First-principles data

We ran r2SCAN+rVV10 on the band of the O-H stretch of hydrogen-bonded OH bonded to two Hf (the lower in wavenumber of 2 such; one mode per cell) at the reacting site after the step O-H* + MoF6 → O-MoF5* + HF on OH-covered monoclinic HfO$_2$(-111) (2.3 terminal OH nm⁻², 2.3 bridging OH nm⁻²) (A$_{cell}$ = 1.3 nm²) (remark: other bonds also changed, which the equation doesn't show; the product may have lower forms) and found that its mean internuclear distance r of the bonds taking part in the stretch is 0.994 angstrom, its longitudinal interatomic force constant (Cartesian IFC) of the bond is 35.5 eV/Å² and its d(H···O) is 1.78 angstrom. We ran transition-state theory on HSE06-D3(BJ)//r2SCAN+rVV10 with a ωB97M-V cluster correction on the etch step (*O)2SiF2 + HF(g) → (*O)SiF3 + *OH (HF breaking the Si-O back bond; once the site has reacted with 1 HF) on α-quartz SiO$_2$(10-10) with a vicinal silanol density of 7.6 nm⁻² (1.31 nm² slab model) (remark: r2SCAN+rVV10 missed its lab check on barriers) and found that its log10 of the forward rate per vacant site (s⁻¹) from the gas at a reactant partial pressure of 1 Torr and 250 °C is -6.8, its log10 of the forward rate per vacant site (s⁻¹) from the gas at a reactant partial pressure of 1 Torr and 600 °C is -3.1, its log10(k/s⁻¹) for barrier crossing from the adsorbed state at 25 °C is -14.7, its log10(k/s⁻¹) for barrier crossing from the adsorbed state at 250 °C is -3.1 and its log10(k/s⁻¹) for barrier crossing from the adsorbed state at 600 °C is 3.1. We ran r²SCAN on an O atom (bonded to 1 In and 3 Zn; 3.01 Å from the defect) at an O vacancy (charge +2; the missing O was bonded to 2 In and 1 Zn; nearest metals In at 2.4 Å, In at 2.4 Å, Zn at 2.7 Å, Zn at 3.0 Å and Zn at 3.4 Å) in a-InZnO (In:Zn = 1:3) (remark: such values missed their lab check; a learned potential made the glass) and found that its NQCC C_Q for ¹⁷O is 2.41 MHz and its EFG asymmetry parameter η is 0.75. When Ir(CH$_2$CHCH$_2$)$_3$ on the (211) surface of iridium precovered with 7.7 oxygen atoms per nm² (lateral cell area: 1.82 nm²) is calculated with r2SCAN+rVV10//rev-vdW-DF2 (remark: the same calculation in rev-vdW-DF2 missed its lab check on clean surfaces), the E$_{ad}$ (negative = bound) is -2.63 eV. When an O atom (neighbours In at 2.04 Å (which has 5 O), In at 2.05 Å (6 O), In at 2.16 Å (5 O)) in a-InGaO (In:Ga = 1:1) (melt-quench model no. 6, without defects, 1 eV smearing, energy calibration from the experimental ZnO peak position) is calculated with LAK with a full core hole on r2SCAN geometries (remark: not checked against measurements; a learned potential made the glass), the oxygen K-edge photoabsorption cross section at peak 1 of 5 is 1.11 Mb, the O K-edge XAS intensity at the top of peak 2 of 5 (as a cross section) is 0.69 Mb, the O K-edge absorption cross section at the 3rd of 5 peaks is 0.50 Mb, the O K-edge absorption cross section at the 4th of 5 peaks is 0.57 Mb and the O K-edge absorption cross section at the 5th of 5 peaks is 0.49 Mb. When anatase TiO$_2$ (I41/amd) with Zr at 3.12% of the Ti positions and a dopant density of 9.1 × 10²⁰ /cm³ (periodically repeated neutral dopants, lattice constants fixed at the undoped r2SCAN values, no SOC) is calculated with r²SCAN (remark: not checked against measurements), the impurity scattering potential for electrons (rms matrix element times cell volume) at q = 0.66 Å⁻¹ and 0.12 eV from the conduction band edge is 37 eV Å³. When a Cl atom (bonded to 3 Co of the surface; one of 2 alike) of reacted AlMeCl2 (split into CH3Al (on Co) and 2 × Cl (on Co)) on bare Co(0001) (coverage 1.19 per nm²) is calculated with PBEsol ΔSCF on r2SCAN+rVV10 geometries (remark: its lab check passed, but had no case like this; other products may be lower), the binding energy of the Cl 2p3/2 photoemission line (zero at the Fermi level, calibrated using one measured line) is 198.77 eV. When an O atom (neighbours Ga at 1.76 Å (which has 4 O), Ga at 1.83 Å (5 O)) in amorphous-phase Ga$_2$O$_3$ (melt-quench model no. 5, without defects, 1 eV smearing, energy calibration from the experimental ZnO peak position) is calculated with r2SCAN with a full core hole (remark: not checked against measurements; a learned potential made the glass), the oxygen K-edge photoabsorption cross section at peak 1 of 5 is 0.91 Mb, the O K-edge XAS intensity at the top of peak 2 of 5 (as a cross section) is 0.71 Mb, the O K-edge absorption cross section at the 3rd of 5 peaks is 0.48 Mb, the O K-edge absorption cross section at the 4th of 5 peaks is 0.41 Mb and the O K-edge absorption cross section at the 5th of 5 peaks is 0.40 Mb. When polar o-phase HfO$_2$ (Pca21, No. 29) with Se at an anion-site fraction of 1.56% (zero stress, Hf$_{32}$O$_{63}$Se supercell, single domain, axis 1 ∥ long axis, axis 3 ∥ P (fluorite reference)) is calculated with LDA (remark: not checked against measurements), the piezoelectric constant e$_{33}$ is -1.49 C/m2, the piezoelectric constant e$_{31}$ is -1.26 C/m2, the piezoelectric constant e$_{32}$ is -1.37 C/m2, the piezoelectric constant e$_{15}$ is -0.17 C/m2 and the piezoelectric constant e$_{24}$ is 0.73 C/m2. When the elementary step HCOOH* → HCOO* + H* on CO-covered Mo(110) with 7.1 preadsorbed CO per nm² (lateral cell area: 1.12 nm²) is calculated with RPBE//rev-vdW-DF2 (remark: the layer rearranges into a higher form than its reference, and a lower one may exist; any barrier to entering the layer is left out), the transition-state level on the energy profile, with the gas-phase reactant as zero is 0.24 eV. When an O atom (bonded to 1 Ga and 3 Zn; 3.06 Å from the defect) at an O vacancy (charge 0; the missing O was bonded to 1 Ga and 2 Zn; nearest metals Zn at 1.3 Å, Ga at 1.6 Å, Ga at 2.8 Å, Zn at 2.9 Å and Zn at 3.4 Å) in amorphous phase of In-Ga-Zn-O with 1:3:6 cation stoichiometry is calculated with HSE06 on r2SCAN geometries (remark: such values missed their lab check; a learned potential made the glass; the sign means little, as η is near 1), the NQCC C_Q for ¹⁷O is 3.00 MHz. We ran r²SCAN on an O atom (bonded to 1 In and 2 Ga; 3.17 Å from the defect) at interstitial H (charge -1; as H on metal; nearest metals Zn at 1.8 Å, In at 1.8 Å, In at 2.7 Å, Zn at 3.3 Å and Zn at 3.3 Å) in amorphous phase of In-Ga-Zn-O with 3:2:1 cation stoichiometry (remark: such values missed their lab check; a learned potential made the glass; usually not the lowest form at this charge) and found that its NQCC C_Q for ¹⁷O is 5.52 MHz and its EFG asymmetry parameter η is 0.50. We ran RPBE//rev-vdW-DF2 on CH$_3$OH adsorbed on Ru(0001) precovered with 1,5-cyclooctadiene at 1.3 molecules per nm² (1.59 nm² cell, cod: 1,5-cyclooctadiene) (remark: the same calculation in rev-vdW-DF2 missed its lab check on clean surfaces) and found that its E$_{ad}$ (negative = bound) is 0.03 eV. We ran PBEsol + Boltzmann transport with a constant relaxation time on LuPdGe in #44 (at the r2SCAN equilibrium geometry, lattice constants ordered a < c < b) (remark: the same calculation in r2SCAN missed its lab check on Hall coefficients for a constant mean free path; so anisotropic that a polycrystal's value can lie far from the mean) and found that its ordinary Hall coefficient R$_0$ at 295 K in a weak field parallel to a (negative for electron-like carriers) is 2.62 ×10⁻¹⁰ m³/C, its low-field ordinary Hall constant at 295 K for a field applied along the b direction (positive if hole-like) is 13.5 ×10⁻¹⁰ m³/C, its initial slope dρ_H/dB of the ordinary Hall resistivity at 295 K for B ∥ c (negative if electron-like) is 7.79 ×10⁻¹⁰ m³/C and its direction-averaged initial slope dρ_H/dB of the ordinary Hall resistivity at 295 K (negative if electron-like) is 7.97 ×10⁻¹⁰ m³/C. We ran r2SCAN+rVV10 on the reaction MoCl4* → MoCl3* + Cl* (further dissociation; following MoCl5 → MoCl4* + Cl*; the grafted Mo is bonded to four Ta of the surface) on clean Ta(110) (lateral cell area of 1.23 nm²) (remark: the starting surface has a lower form) and found that its d(Mo–Cl) at the TS (bond cleaved) is 2.98 angstrom and its minimum possible magnitude of the imaginary frequency at the saddle point is 55 cm⁻¹. We ran HSE on an aluminum atom occupying a silicon lattice site (AlSi) in ZrSiO$_4$ in #141 (charge +1, spin 1, about C2 symmetry, nucleus: O with 1 Si at 1.63 Å and 2 Zr at 2.12 to 2.34 Å, 2.79 Å from the atom with the most spin, mean of 2 alike) (remark: a lower, rearranged state exists) and found that its isotropic part of the ¹⁷O hyperfine tensor is -2.66 MHz, its electron–nuclear dipolar coupling constant T for ¹⁷O (A∥ = A$_{iso}$ + 2T) is -3.07 MHz, its ¹⁷O NQCC is 2.90 MHz, its EFG asymmetry parameter η is 0.87, its N↑ − N↓ in the atom's Voronoi cell is 0.033 electrons and its atomic s spin population ρ$_s$ (PAW sphere) is 0.001 electrons.